Computed values

compound, symmetry, case, method, formation energy at the VBM for charge state 0 [eV]
barium magnesium fluoride (BaMgF₄), "Cmc2₁, #36", "Fe incorporated on the Mg sublattice (Fe_Mg), at the chemical potential limit most favorable to the defect", r2SCAN with HSE06 band edges, 0.19